Relaxed structures from a DFT study of an adlayer of CH3O on Al-terminated Ni2Al3(10-11)

They can include metastable forms and reference structures, such as a clean host or a free molecule. Learned potentials proposed many of the starting structures, and made any amorphous part.

A slab (Al60C7H21Ni30O7), relaxed in rev-vdW-DF2 with the first 50 atoms held:
125
Lattice="11.7163 0 0 -5.5533 10.3166 0 0 0 25" pbc="T T F"
Al 5.361 1.13 6
Al 1.908 3.193 6
Al -1.546 5.256 6
Al 6.716 7.32 6
Al 3.262 9.383 6
Al 2.685 0.572 6.107
Al 8.154 1.882 6.054
Al -0.769 2.635 6.107
Al 4.7 3.946 6.054
Al 7.493 4.698 6.107
Al 1.246 6.009 6.054
Al 4.039 6.762 6.107
Al -2.208 8.072 6.054
Al 0.585 8.825 6.107
Al 6.055 10.136 6.054
Ni 9.837 0.777 7.418
Ni 6.383 2.841 7.418
Ni 2.929 4.904 7.418
Ni -0.524 6.967 7.418
Ni -3.978 9.031 7.418
Ni 7.162 0.221 7.528
Ni 3.708 2.284 7.528
Ni 0.254 4.348 7.528
Ni -3.2 6.411 7.528
Ni 5.063 8.474 7.528
Al 2.598 0.427 8.839
Al -0.856 2.49 8.839
Al 7.407 4.553 8.839
Al 3.953 6.617 8.839
Al 0.499 8.68 8.839
Al 5.391 1.179 8.892
Al 8.184 1.932 8.946
Al 1.937 3.243 8.892
Al 4.73 3.995 8.946
Al -1.517 5.306 8.892
Al 1.276 6.059 8.946
Al 6.746 7.369 8.892
Al -2.178 8.122 8.946
Al 3.292 9.433 8.892
Al 6.085 10.185 8.946
Ni 7.074 0.074 10.257
Ni 3.62 2.138 10.257
Ni 0.166 4.201 10.257
Ni -3.287 6.264 10.257
Ni 4.975 8.328 10.257
Ni 0.945 1.582 10.366
Ni 9.207 3.645 10.366
Ni 5.753 5.708 10.366
Ni 2.299 7.771 10.366
Ni -1.155 9.835 10.366
Al 2.582 0.413 11.697
Al 5.417 1.226 11.722
Al 8.087 1.819 11.668
Al 2 3.296 11.686
Al 4.66 3.855 11.655
Al -1.471 5.367 11.748
Al 1.2 5.909 11.69
Al 3.999 6.668 11.713
Al -2.267 7.966 11.734
Al 0.494 8.671 11.684
Al 3.309 9.52 11.714
Al 5.993 10.044 11.713
Al -0.822 2.563 11.758
Al 7.446 4.631 11.778
Al 6.779 7.414 11.81
Ni 0.825 1.454 13.145
Ni 9.123 3.504 13.148
Ni 3.018 5.011 13.144
Ni 2.247 7.646 13.085
Ni -1.239 9.688 13.135
Ni 9.885 0.893 13.239
Ni 6.396 2.932 13.189
Ni 5.648 5.529 13.175
Ni -0.431 7.036 13.388
Ni -3.889 9.095 13.412
Al 1.832 3.312 14.289
Al 2.742 0.766 14.393
Al 5.345 1.157 14.383
Al -1.354 5.121 14.409
Al 0.713 8.971 14.386
Al 3.373 9.373 14.358
Al 8.017 1.724 14.533
Al 6.669 7.276 14.502
Al 4.569 3.801 14.589
Al 1.374 5.979 14.627
Al 4.001 6.724 14.612
Al 7.477 4.407 14.73
Al -2.109 8.099 14.741
Al 6.024 10.059 14.651
Al -0.793 2.427 14.777
O 7.544 6.01 15.693
O -1.085 3.946 15.896
O 7.852 2.983 16
O 2.667 6.372 15.984
O -0.358 1.048 16.072
O 4.846 4.242 16.294
O -1.904 8.125 16.486
H 2.286 8.153 17.022
H 9.659 0.328 17.067
H 6.293 2.063 17.054
C -0.444 4.269 17.14
C 7.488 6.119 17.133
C 7.244 2.596 17.238
H 0.55 3.795 17.204
H -0.328 5.363 17.22
C 2.533 7.089 17.21
H -3.285 9.55 17.175
C 10.666 0.737 17.284
H 3.02 4.133 17.294
C 4.08 3.825 17.398
H 7.59 7.175 17.413
C -2.285 9.12 17.402
H -1.564 9.962 17.41
H 4.092 2.723 17.522
H 6.524 5.72 17.484
H 8.324 5.557 17.574
H 7.927 1.919 17.778
H 1.728 6.643 17.817
H 3.48 7.036 17.77
H 5.683 10.297 17.848
H 10.562 1.641 17.901
H 7.037 3.478 17.856
H -1.076 3.919 17.972
H 4.475 4.279 18.327
H -2.323 8.699 18.424

A slab (Al60C10H30Ni30O10), relaxed in rev-vdW-DF2 with the first 50 atoms held:
140
Lattice="11.7163 0 0 -5.5533 10.3166 0 0 0 25" pbc="T T F"
Al 5.361 1.13 6
Al 1.908 3.193 6
Al -1.546 5.256 6
Al 6.716 7.32 6
Al 3.262 9.383 6
Al 2.685 0.572 6.107
Al 8.154 1.882 6.054
Al -0.769 2.635 6.107
Al 4.7 3.946 6.054
Al 7.493 4.698 6.107
Al 1.246 6.009 6.054
Al 4.039 6.762 6.107
Al -2.208 8.072 6.054
Al 0.585 8.825 6.107
Al 6.055 10.136 6.054
Ni 9.837 0.777 7.418
Ni 6.383 2.841 7.418
Ni 2.929 4.904 7.418
Ni -0.524 6.967 7.418
Ni -3.978 9.031 7.418
Ni 7.162 0.221 7.528
Ni 3.708 2.284 7.528
Ni 0.254 4.348 7.528
Ni -3.2 6.411 7.528
Ni 5.063 8.474 7.528
Al 2.598 0.427 8.839
Al -0.856 2.49 8.839
Al 7.407 4.553 8.839
Al 3.953 6.617 8.839
Al 0.499 8.68 8.839
Al 5.391 1.179 8.892
Al 8.184 1.932 8.946
Al 1.937 3.243 8.892
Al 4.73 3.995 8.946
Al -1.517 5.306 8.892
Al 1.276 6.059 8.946
Al 6.746 7.369 8.892
Al -2.178 8.122 8.946
Al 3.292 9.433 8.892
Al 6.085 10.185 8.946
Ni 7.074 0.074 10.257
Ni 3.62 2.138 10.257
Ni 0.166 4.201 10.257
Ni -3.287 6.264 10.257
Ni 4.975 8.328 10.257
Ni 0.945 1.582 10.366
Ni 9.207 3.645 10.366
Ni 5.753 5.708 10.366
Ni 2.299 7.771 10.366
Ni -1.155 9.835 10.366
Al 8.075 1.802 11.616
Al 6.036 10.077 11.565
Al -0.823 2.55 11.66
Al 4.669 3.842 11.681
Al -1.469 5.378 11.739
Al 6.75 7.447 11.712
Al -2.258 7.992 11.688
Al 3.326 9.469 11.678
Al 2.637 0.52 11.767
Al 5.435 1.2 11.753
Al 1.981 3.299 11.818
Al 7.443 4.621 11.752
Al 1.196 5.901 11.789
Al 3.963 6.65 11.768
Al 0.533 8.709 11.799
Ni 9.882 0.877 12.978
Ni 9.109 3.503 13.069
Ni 5.689 5.544 13.126
Ni 0.823 1.476 13.21
Ni 6.481 2.853 13.22
Ni -3.939 9.151 13.156
Ni -1.267 9.702 13.159
Ni 3.021 4.972 13.296
Ni -0.512 7.035 13.327
Ni 2.202 7.577 13.268
Al 5.835 9.875 14.212
Al 3.239 9.44 14.302
Al 5.371 1.107 14.444
Al -0.932 2.542 14.441
Al -1.862 5.371 14.401
Al 6.912 7.237 14.35
Al 8.223 1.716 14.501
Al 1.874 3.221 14.606
Al 4.667 3.767 14.555
Al -2.32 8.073 14.62
Al 2.6 0.437 14.723
Al 7.259 4.497 14.716
Al 4.22 6.767 14.676
Al 0.517 8.723 14.734
Al 1.542 6.132 15.109
O 5.717 7.219 15.837
O 9.672 2.161 15.921
O 1.115 4.472 15.876
O 8.641 4.899 15.922
O 0.277 10.207 15.905
O 2.225 1.855 15.951
O 5.882 4.257 16.047
O 3.156 6.323 16.137
O -2.595 9.409 16.053
O 0.768 7.496 16.194
H 6.182 9.07 16.686
H 9.581 0.321 16.894
H 7.319 0.951 16.914
H -0.733 4.391 16.868
C 5.676 8.118 16.936
C 9.966 1.347 17.047
C 0.33 4.151 17.032
H -2.982 6.69 16.958
C 6.63 0.106 17.067
C 2.965 2.145 17.142
H 5.65 2.463 17.072
H 3.335 3.181 17.114
C 8.444 5.638 17.122
H -0.66 1.272 17.207
H 3.827 1.47 17.24
H 0.413 3.074 17.231
C 6.082 3.464 17.211
H -0.899 6.761 17.2
H 4.635 8.358 17.203
H 1.68 9.528 17.288
H 7.157 3.344 17.426
H 7.387 5.624 17.422
C -0.015 7.397 17.372
C -2.913 9.39 17.436
C 3.383 6.057 17.506
H 4.458 5.911 17.689
H -0.365 8.392 17.677
H -3.754 10.07 17.65
H 2.854 5.138 17.809
H 6.182 7.665 17.807
H -3.203 8.381 17.763
H 5.977 0.33 17.93
H 0.697 4.703 17.911
H -2.651 5.21 17.929
H 9.503 1.776 17.955
H 2.312 2.023 18.024
H -2.047 9.712 18.042
H 5.596 3.937 18.085
H 3.022 6.893 18.135
H 0.58 6.966 18.195

A slab (Al60C10H30Ni30O10), relaxed in rev-vdW-DF2 with the first 50 atoms held:
140
Lattice="11.7163 0 0 -5.5533 10.3166 0 0 0 25" pbc="T T F"
Al 5.361 1.13 6
Al 1.908 3.193 6
Al -1.546 5.256 6
Al 6.716 7.32 6
Al 3.262 9.383 6
Al 2.685 0.572 6.107
Al 8.154 1.882 6.054
Al -0.769 2.635 6.107
Al 4.7 3.946 6.054
Al 7.493 4.698 6.107
Al 1.246 6.009 6.054
Al 4.039 6.762 6.107
Al -2.208 8.072 6.054
Al 0.585 8.825 6.107
Al 6.055 10.136 6.054
Ni 9.837 0.777 7.418
Ni 6.383 2.841 7.418
Ni 2.929 4.904 7.418
Ni -0.524 6.967 7.418
Ni -3.978 9.031 7.418
Ni 7.162 0.221 7.528
Ni 3.708 2.284 7.528
Ni 0.254 4.348 7.528
Ni -3.2 6.411 7.528
Ni 5.063 8.474 7.528
Al 2.598 0.427 8.839
Al -0.856 2.49 8.839
Al 7.407 4.553 8.839
Al 3.953 6.617 8.839
Al 0.499 8.68 8.839
Al 5.391 1.179 8.892
Al 8.184 1.932 8.946
Al 1.937 3.243 8.892
Al 4.73 3.995 8.946
Al -1.517 5.306 8.892
Al 1.276 6.059 8.946
Al 6.746 7.369 8.892
Al -2.178 8.122 8.946
Al 3.292 9.433 8.892
Al 6.085 10.185 8.946
Ni 7.074 0.074 10.257
Ni 3.62 2.138 10.257
Ni 0.166 4.201 10.257
Ni -3.287 6.264 10.257
Ni 4.975 8.328 10.257
Ni 0.945 1.582 10.366
Ni 9.207 3.645 10.366
Ni 5.753 5.708 10.366
Ni 2.299 7.771 10.366
Ni -1.155 9.835 10.366
Al 8.106 1.829 11.57
Al 6.04 10.052 11.563
Al 5.449 1.206 11.734
Al -0.807 2.569 11.691
Al 1.973 3.32 11.741
Al 4.651 3.853 11.681
Al 6.743 7.419 11.734
Al -2.265 7.988 11.675
Al 3.321 9.472 11.685
Al 2.638 0.51 11.765
Al 7.458 4.621 11.755
Al -1.488 5.373 11.825
Al 1.173 5.92 11.786
Al 3.964 6.657 11.791
Al 0.528 8.712 11.78
Ni 9.899 0.868 12.993
Ni 0.831 1.428 13.149
Ni 5.687 5.529 13.145
Ni -1.282 9.702 13.143
Ni 6.46 2.903 13.158
Ni 9.165 3.498 13.151
Ni -3.95 9.095 13.162
Ni 2.975 4.954 13.306
Ni -0.507 7.088 13.311
Ni 2.188 7.587 13.278
Al 5.859 9.879 14.229
Al 8.054 1.609 14.254
Al 3.288 9.412 14.325
Al 5.203 1.223 14.397
Al 2.109 3.011 14.407
Al 6.767 7.254 14.415
Al -0.891 2.422 14.529
Al 4.722 3.817 14.595
Al -1.556 5.265 14.618
Al -2.335 8.003 14.596
Al 2.555 0.34 14.733
Al 7.375 4.503 14.705
Al 4.039 6.653 14.723
Al 0.52 8.906 14.686
Al 1.28 6.26 15.099
O 5.835 0.12 15.837
O -0.028 5.114 15.816
O 8.754 4.917 15.916
O 5.469 7.175 15.873
O 2.156 1.785 15.951
O 5.976 4.257 16.026
O -2.538 9.358 16.054
O 10.344 2.282 16.224
O 2.876 6.084 16.152
O 0.786 7.792 16.192
H 7.366 1.258 16.708
H 5.879 9.018 16.76
C 6.68 0.422 16.945
C 5.342 8.079 16.97
H -0.018 0.961 17.109
C 0.059 4.55 17.142
H 4.287 8.34 17.144
C 2.866 2.034 17.168
H 3.258 3.064 17.171
H 0.785 3.724 17.151
C 8.545 5.567 17.172
H 7.512 5.94 17.248
H 1.746 9.865 17.199
H 3.712 1.336 17.281
C 10.701 1.42 17.262
C 6.083 3.692 17.328
H -2.489 6.421 17.274
H -0.85 7.156 17.308
C -3.155 9.186 17.325
H 9.963 0.599 17.364
H 5.4 2.839 17.438
H -0.917 4.144 17.423
C 0.013 7.835 17.381
H -3.682 8.222 17.374
H 7.108 3.335 17.515
H -0.372 8.849 17.546
H -3.889 9.985 17.516
C 3.099 6.009 17.556
H 6.063 0.704 17.816
H 4.176 5.908 17.751
H 0.372 5.323 17.857
H 5.763 7.617 17.882
H 2.181 1.912 18.025
H 8.737 4.857 17.994
H 2.592 5.128 17.978
H 5.831 4.445 18.096
H 2.729 6.912 18.072
H -2.398 9.215 18.128
H -0.985 1.964 18.23
H 0.624 7.536 18.251

A slab (Al60C10H30Ni30O10), relaxed in rev-vdW-DF2 with the first 50 atoms held:
140
Lattice="11.7163 0 0 -5.5533 10.3166 0 0 0 25" pbc="T T F"
Al 5.361 1.13 6
Al 1.908 3.193 6
Al -1.546 5.256 6
Al 6.716 7.32 6
Al 3.262 9.383 6
Al 2.685 0.572 6.107
Al 8.154 1.882 6.054
Al -0.769 2.635 6.107
Al 4.7 3.946 6.054
Al 7.493 4.698 6.107
Al 1.246 6.009 6.054
Al 4.039 6.762 6.107
Al -2.208 8.072 6.054
Al 0.585 8.825 6.107
Al 6.055 10.136 6.054
Ni 9.837 0.777 7.418
Ni 6.383 2.841 7.418
Ni 2.929 4.904 7.418
Ni -0.524 6.967 7.418
Ni -3.978 9.031 7.418
Ni 7.162 0.221 7.528
Ni 3.708 2.284 7.528
Ni 0.254 4.348 7.528
Ni -3.2 6.411 7.528
Ni 5.063 8.474 7.528
Al 2.598 0.427 8.839
Al -0.856 2.49 8.839
Al 7.407 4.553 8.839
Al 3.953 6.617 8.839
Al 0.499 8.68 8.839
Al 5.391 1.179 8.892
Al 8.184 1.932 8.946
Al 1.937 3.243 8.892
Al 4.73 3.995 8.946
Al -1.517 5.306 8.892
Al 1.276 6.059 8.946
Al 6.746 7.369 8.892
Al -2.178 8.122 8.946
Al 3.292 9.433 8.892
Al 6.085 10.185 8.946
Ni 7.074 0.074 10.257
Ni 3.62 2.138 10.257
Ni 0.166 4.201 10.257
Ni -3.287 6.264 10.257
Ni 4.975 8.328 10.257
Ni 0.945 1.582 10.366
Ni 9.207 3.645 10.366
Ni 5.753 5.708 10.366
Ni 2.299 7.771 10.366
Ni -1.155 9.835 10.366
Al 4.669 3.853 11.616
Al 1.204 5.933 11.638
Al 5.411 1.246 11.714
Al 8.076 1.818 11.682
Al -0.856 2.481 11.698
Al 1.972 3.304 11.681
Al -1.453 5.351 11.723
Al 3.988 6.679 11.688
Al -2.239 7.977 11.689
Al 0.538 8.738 11.745
Al 2.619 0.465 11.793
Al 7.443 4.656 11.806
Al 6.794 7.409 11.782
Al 3.322 9.511 11.823
Al 6.002 10.019 11.762
Ni 9.129 3.534 13.057
Ni 3.009 5.019 13.053
Ni 5.616 5.529 13.129
Ni 2.232 7.663 13.102
Ni -1.209 9.682 13.123
Ni 0.84 1.413 13.189
Ni 6.395 2.944 13.225
Ni -0.403 7.02 13.239
Ni 9.884 0.885 13.368
Ni -3.911 9.063 13.393
Al 1.92 3.231 14.293
Al 5.355 1.128 14.375
Al 4.463 3.781 14.448
Al -1.592 5.274 14.38
Al 6.653 7.235 14.447
Al -0.779 2.754 14.456
Al 1.313 5.84 14.496
Al 3.931 6.718 14.539
Al 8.1 1.898 14.552
Al -2.147 7.97 14.579
Al 3.345 9.391 14.643
Al 2.619 0.544 14.748
Al 0.483 8.719 14.706
Al 6.1 10.11 14.814
Al 6.993 4.379 15.069
O 4.128 0.896 15.885
O -1.158 4.052 15.854
O 7.283 6.043 15.856
O 2.549 6.205 15.938
O 1.886 9.213 15.886
O -0.926 8.307 16.039
O 7.918 3.068 16.074
O 5.361 4.078 16.081
O 4.738 9.674 16.061
O 1.264 0.251 16.156
H 0.679 4.312 16.81
H 6.56 0.44 16.993
H 1.264 2.168 16.992
H 3.448 2.505 17.024
C -0.406 4.376 17.019
H 4.985 7.809 16.966
C 4.068 1.598 17.126
H -2.751 6.131 17.091
C 7.902 6.426 17.083
C 1.812 10.009 17.073
H 8.318 0.222 17.209
C 0.914 1.146 17.215
H 5.059 5.799 17.218
H -3.874 7.52 17.189
C 5.008 8.885 17.221
H -0.182 1.177 17.339
C 4.979 4.701 17.294
H -0.636 5.405 17.341
C 2.234 6.557 17.279
H 1.27 7.09 17.327
H 5.079 1.904 17.433
C -1.218 8.588 17.401
C 8.222 2.941 17.453
H 3.937 4.45 17.538
H -2.241 8.989 17.501
H 9.075 2.253 17.587
H 6.007 9.121 17.618
H 3.008 7.208 17.707
H -0.656 3.68 17.837
H -0.525 9.33 17.814
H 3.631 0.949 17.9
H 8.504 3.913 17.881
H 2.159 5.651 17.909
H 7.388 5.958 17.939
H 1.632 9.363 17.947
H 7.356 2.544 18.015
H -1.142 7.666 18.011
H 4.256 9.093 18
H 5.629 4.354 18.118
H 1.366 0.812 18.165

A slab (Al60C10H30Ni30O10), relaxed in rev-vdW-DF2 with the first 50 atoms held:
140
Lattice="11.7163 0 0 -5.5533 10.3166 0 0 0 25" pbc="T T F"
Al 5.361 1.13 6
Al 1.908 3.193 6
Al -1.546 5.256 6
Al 6.716 7.32 6
Al 3.262 9.383 6
Al 2.685 0.572 6.107
Al 8.154 1.882 6.054
Al -0.769 2.635 6.107
Al 4.7 3.946 6.054
Al 7.493 4.698 6.107
Al 1.246 6.009 6.054
Al 4.039 6.762 6.107
Al -2.208 8.072 6.054
Al 0.585 8.825 6.107
Al 6.055 10.136 6.054
Ni 9.837 0.777 7.418
Ni 6.383 2.841 7.418
Ni 2.929 4.904 7.418
Ni -0.524 6.967 7.418
Ni -3.978 9.031 7.418
Ni 7.162 0.221 7.528
Ni 3.708 2.284 7.528
Ni 0.254 4.348 7.528
Ni -3.2 6.411 7.528
Ni 5.063 8.474 7.528
Al 2.598 0.427 8.839
Al -0.856 2.49 8.839
Al 7.407 4.553 8.839
Al 3.953 6.617 8.839
Al 0.499 8.68 8.839
Al 5.391 1.179 8.892
Al 8.184 1.932 8.946
Al 1.937 3.243 8.892
Al 4.73 3.995 8.946
Al -1.517 5.306 8.892
Al 1.276 6.059 8.946
Al 6.746 7.369 8.892
Al -2.178 8.122 8.946
Al 3.292 9.433 8.892
Al 6.085 10.185 8.946
Ni 7.074 0.074 10.257
Ni 3.62 2.138 10.257
Ni 0.166 4.201 10.257
Ni -3.287 6.264 10.257
Ni 4.975 8.328 10.257
Ni 0.945 1.582 10.366
Ni 9.207 3.645 10.366
Ni 5.753 5.708 10.366
Ni 2.299 7.771 10.366
Ni -1.155 9.835 10.366
Al 8.098 1.813 11.622
Al 6.038 10.051 11.565
Al 5.457 1.22 11.729
Al -0.814 2.547 11.66
Al 4.662 3.849 11.706
Al 6.739 7.415 11.74
Al -2.272 7.997 11.661
Al 3.327 9.466 11.677
Al 2.638 0.516 11.765
Al 1.975 3.312 11.764
Al 7.446 4.62 11.753
Al -1.48 5.384 11.786
Al 1.18 5.913 11.79
Al 3.956 6.656 11.8
Al 0.526 8.714 11.77
Ni 9.894 0.866 12.975
Ni 9.176 3.524 13.093
Ni -1.276 9.707 13.126
Ni 0.848 1.414 13.173
Ni 6.519 2.901 13.223
Ni 5.676 5.544 13.154
Ni -3.969 9.106 13.152
Ni 2.979 4.945 13.34
Ni -0.511 7.084 13.282
Ni 2.163 7.605 13.274
Al 5.832 9.884 14.24
Al 3.214 9.461 14.302
Al 5.23 1.244 14.369
Al -0.855 2.478 14.44
Al 2.132 2.989 14.446
Al 6.709 7.291 14.433
Al 8.247 1.749 14.488
Al -2.355 7.97 14.539
Al 4.753 3.834 14.63
Al -1.525 5.256 14.553
Al 2.589 0.295 14.721
Al 7.389 4.585 14.706
Al 3.98 6.684 14.721
Al 0.457 8.925 14.697
Al 1.216 6.28 15.088
O 5.753 0.151 15.83
O -0.056 5.097 15.819
O 9.706 2.166 15.91
O 8.82 4.965 15.884
O 5.389 7.17 15.897
O 2.244 1.672 15.987
O -2.531 9.268 16.031
O 6.038 4.291 16.061
O 0.567 7.766 16.144
O 2.78 6.294 16.186
H 7.085 1.454 16.766
H 9.592 0.354 16.929
H 3.885 2.517 16.935
H 0.682 3.443 16.876
H 5.56 9.012 16.866
C 6.532 0.517 16.961
C 0.013 4.31 17.019
C 5.191 7.988 17.049
H -4.013 8.203 17.023
C 9.946 1.391 17.078
H 2.971 4.452 17.135
C -2.98 5.707 17.101
H -2.242 6.524 17.096
C 3.041 1.842 17.158
H 7.734 6.142 17.223
C -3.325 9.043 17.19
H 1.717 10.052 17.196
H -0.691 1.358 17.312
H -0.989 3.937 17.259
C 3.091 5.53 17.34
H 4.118 8.051 17.291
C 6.207 3.93 17.423
H -3.929 9.933 17.433
H 3.46 0.883 17.494
C 0.275 7.847 17.524
H 7.211 3.507 17.592
H 4.133 5.706 17.638
H 5.466 3.178 17.731
H -0.359 8.723 17.727
H 5.871 0.675 17.833
H 9.41 1.83 17.94
H 0.392 4.917 17.855
H -0.271 6.947 17.853
H 5.733 7.557 17.91
H 2.428 2.28 17.966
H 8.944 5.043 17.958
H 6.092 4.813 18.077
H 1.203 7.931 18.121
H -2.682 8.804 18.056
H 2.431 5.81 18.178

A slab (Al60C11H33Ni30O11), relaxed in rev-vdW-DF2 with the first 50 atoms held:
145
Lattice="11.7163 0 0 -5.5533 10.3166 0 0 0 25" pbc="T T F"
Al 5.361 1.13 6
Al 1.908 3.193 6
Al -1.546 5.256 6
Al 6.716 7.32 6
Al 3.262 9.383 6
Al 2.685 0.572 6.107
Al 8.154 1.882 6.054
Al -0.769 2.635 6.107
Al 4.7 3.946 6.054
Al 7.493 4.698 6.107
Al 1.246 6.009 6.054
Al 4.039 6.762 6.107
Al -2.208 8.072 6.054
Al 0.585 8.825 6.107
Al 6.055 10.136 6.054
Ni 9.837 0.777 7.418
Ni 6.383 2.841 7.418
Ni 2.929 4.904 7.418
Ni -0.524 6.967 7.418
Ni -3.978 9.031 7.418
Ni 7.162 0.221 7.528
Ni 3.708 2.284 7.528
Ni 0.254 4.348 7.528
Ni -3.2 6.411 7.528
Ni 5.063 8.474 7.528
Al 2.598 0.427 8.839
Al -0.856 2.49 8.839
Al 7.407 4.553 8.839
Al 3.953 6.617 8.839
Al 0.499 8.68 8.839
Al 5.391 1.179 8.892
Al 8.184 1.932 8.946
Al 1.937 3.243 8.892
Al 4.73 3.995 8.946
Al -1.517 5.306 8.892
Al 1.276 6.059 8.946
Al 6.746 7.369 8.892
Al -2.178 8.122 8.946
Al 3.292 9.433 8.892
Al 6.085 10.185 8.946
Ni 7.074 0.074 10.257
Ni 3.62 2.138 10.257
Ni 0.166 4.201 10.257
Ni -3.287 6.264 10.257
Ni 4.975 8.328 10.257
Ni 0.945 1.582 10.366
Ni 9.207 3.645 10.366
Ni 5.753 5.708 10.366
Ni 2.299 7.771 10.366
Ni -1.155 9.835 10.366
Al 8.109 1.836 11.616
Al 6.014 10.031 11.631
Al 2.637 0.489 11.746
Al 5.469 1.235 11.703
Al -0.825 2.529 11.662
Al 1.98 3.325 11.728
Al 4.671 3.856 11.695
Al -2.288 8.002 11.672
Al 3.316 9.485 11.679
Al 7.489 4.66 11.832
Al -1.482 5.37 11.804
Al 1.169 5.914 11.771
Al 3.956 6.65 11.765
Al 6.744 7.42 11.753
Al 0.521 8.717 11.75
Ni 9.891 0.865 13.031
Ni 0.876 1.429 13.062
Ni 5.658 5.586 13.111
Ni -1.267 9.718 13.101
Ni 6.505 2.943 13.199
Ni 9.193 3.469 13.205
Ni 2.177 7.598 13.199
Ni 2.981 4.965 13.315
Ni -0.508 7.109 13.255
Ni -4.004 9.117 13.253
Al 5.119 1.338 14.303
Al 3.317 9.355 14.297
Al 8.024 1.484 14.377
Al 2.213 2.966 14.367
Al 6.701 7.277 14.425
Al -0.744 2.424 14.467
Al 5.872 10.091 14.498
Al 4.787 3.935 14.61
Al -1.555 5.28 14.562
Al -2.292 8.002 14.55
Al 2.608 0.286 14.739
Al 4.005 6.7 14.696
Al 0.545 9.064 14.664
Al 1.212 6.378 15.027
Al 7.535 4.003 15.113
O 5.686 0.289 15.762
O -0.058 5.236 15.793
O -0.557 1.154 15.935
O 2.295 1.721 15.939
O 5.452 7.106 15.914
O 7.941 2.356 16.043
O 8.864 4.982 15.975
O 5.983 4.277 16.148
O 2.76 6.384 16.149
O 0.555 7.853 16.09
O -2.399 9.27 16.057
H 0.988 3.708 16.75
H -0.793 3.637 16.85
H 3.978 2.51 16.855
C 0.074 4.312 16.862
H 5.805 8.93 16.853
H 3.272 4.573 17.018
C 5.287 7.976 17.03
C 5.948 0.579 17.124
C 3.039 1.989 17.117
H 8.939 1.011 17.24
C -2.846 5.626 17.247
H 4.22 8.201 17.195
H -3.874 8.296 17.164
C -0.19 1.036 17.299
H 5.991 1.663 17.272
C 8.604 2.058 17.255
C 3.034 5.612 17.303
H -1.983 6.306 17.299
C -2.969 8.91 17.305
H 6.908 0.138 17.429
H 0.786 0.547 17.397
H 9.479 2.706 17.398
H 7.95 6.207 17.396
C 0.651 7.865 17.502
H 3.303 1.062 17.639
C 5.95 4.313 17.568
H 5.15 0.162 17.759
H -0.115 2.018 17.792
H 2.452 2.626 17.801
H 0.093 4.825 17.839
H 3.889 6.034 17.846
H 1.657 8.177 17.84
H 10.779 0.442 17.855
H 5.876 5.352 17.925
H 0.453 6.856 17.894
H 5.712 7.513 17.94
H -2.246 8.329 17.9
H -0.096 8.541 17.937
H -3.249 9.797 17.891
H 5.092 3.749 17.964
H 6.864 3.871 17.988
H 2.171 5.6 17.985
H 7.931 2.195 18.119
H 8.959 4.879 18.056
